Computed values

[optB88-vdW] HgZnSSe (P3m1), (11-20) surface, 6.1 Å film: calculated band gap = 1.60 eV
[PBE+D3] β-Ge3N4(0001) slab, 6.2 Å thick film: electron affinity = 4.94 eV